First-principles data

rev-vdW-DF2 run on the reaction HCOOH* → HCO* + OH* on Ru(0001) precovered with 1.3 (Cp) per nm², 1.59 nm² cell (remark: this method missed its lab check on clean surfaces' barriers; any barrier to entering the layer is left out) finished: transition-state energy relative to the gas-phase reactant = -0.62 eV
rev-vdW-DF2 run on reaction Ir(MeCp)(chd)* → Ir(cyclo[C(CH2)CHCHCHCH])(chd)* + H* on Ir(211) precovered with 1.6 (MeCp) per nm², 1.82 nm² cell, chd: 1,3-cyclohexadiene (remark: this method missed its lab check on clean surfaces' barriers) finished: transition-state energy relative to the gas-phase reactant = -2.21 eV, change in transition-state energy from the clean surface, with both energies relative to the gas = 1.28 eV
optB88-vdW//rev-vdW-DF2 run on the reaction HCHO* → HCO* + H* on Mo(110) precovered with 4.5 N(CH3)2 per nm², 1.12 nm² cell (remark: the same calculation in rev-vdW-DF2 missed its lab check on clean surfaces' barriers; the layer rearranges into a higher form than its reference, and a lower one may exist; any barrier to entering the layer is left out) finished: transition-state energy relative to the gas-phase reactant = -1.33 eV
RPBE//rev-vdW-DF2 run on reaction Si2H6* → SiH3SiH2* + H* on Si-terminated C54-TiSi2(111) precovered with 3.9 (Cp) per nm², cell cross-section 1.82 nm^2 (remark: the layer has a lower arrangement that the search missed; the saddle has no imaginary mode on a rigid slab; getting through the layer probably has a higher barrier) finished: transition-state energy relative to the gas-phase reactant = 1.58 eV
RPBE//rev-vdW-DF2 run on H2O* → OH* + H* on EtCp-precovered Rh(211) (1.7 EtCp/nm²), cell cross-section 1.78 nm^2 (remark: any barrier to entering the layer is left out) finished: transition-state energy relative to the gas-phase reactant = 0.77 eV
optB88-vdW//rev-vdW-DF2 run on reaction AlCl3* → AlCl2* + Cl* on Al-terminated θ-CuAl2(001) precovered with 3.8 (Cp) per nm², cell cross-section 1.83 nm^2 (remark: the same calculation in rev-vdW-DF2 missed its lab check on clean surfaces' barriers; the surface itself rearranges; the layer rearranges into a higher form than its reference, and a lower one may exist; the search may have missed a lower arrangement of the layer; any barrier to entering the layer is left out; only an estimate, as no saddle converged) finished: transition-state energy relative to the gas-phase reactant = 0.08 eV
optB88-vdW//rev-vdW-DF2 run on IrCl(CO)3(ads) → Ir(CO)3(ads) + Cl(ads) on Si-terminated IrSi(011), axes b < a < c, at an H precoverage of 10.2 nm⁻², cell cross-section 1.57 nm^2 (remark: the same calculation in rev-vdW-DF2 missed its lab check on clean surfaces' barriers; the layer rearranges into a higher form than its reference, and a lower one may exist; any barrier to entering the layer is left out) finished: transition-state energy relative to the gas-phase reactant = -1.30 eV
r2SCAN+rVV10//rev-vdW-DF2 run on the reaction Al(CH3)3* → Al(CH3)2* + CH3* on Pt(111) (remark: the same calculation in rev-vdW-DF2 missed its lab check; a reactant or product has no intact minimum; further bonds break past the saddle) finished: transition-state energy relative to the gas-phase reactant = -3.17 eV
RPBE//rev-vdW-DF2 run on Me-amd release from adsorbed SiCl3N(C(CH3)(NCH3))(CH3) to give adsorbed Me-amd and adsorbed SiCl3 on Ni/Si-terminated NiSi(010) (axes b < a < c), Me-amd: N,N'-dimethylacetamidinate (remark: may include a sideways shift of the top layer, which this method favours; the saddle is mainly another motion than the bond's breaking) finished: transition-state energy relative to the gas-phase reactant = 1.44 eV
RPBE//rev-vdW-DF2 run on SiH3N(CH3)2* → SiH2N(CH3)2* + H* over Si-terminated tetragonal MoSi2(112) in the presence of 1.8 C6H6 per nm², cell cross-section 1.65 nm^2 (remark: the barrier may be too high, as the path starts above the reactants' lowest state; any barrier to entering the layer is left out) finished: transition-state energy relative to the gas-phase reactant = 0.91 eV
RPBE//rev-vdW-DF2 run on elementary step SiH2I2* → SiHI2* + H* on the Si termination of Mo3Si(110) at 7.4 nm⁻² Br precoverage, cell cross-section 1.35 nm^2 (remark: the layer rearranges into a higher form than its reference, and a lower one may exist; any barrier to entering the layer is left out; only an estimate, as no saddle converged) finished: transition-state energy relative to the gas-phase reactant = 2.34 eV
rev-vdW-DF2 run on reaction SiH3N(CH3)2* → N(CH3)2* + SiH3* on Co/Si-terminated CoSi(100) precovered with 1.9 (EtCp) per nm², cell cross-section 1.56 nm^2 (remark: this method missed its lab check on clean surfaces' barriers; only an estimate, as no saddle converged) finished: transition-state energy relative to the gas-phase reactant = -0.59 eV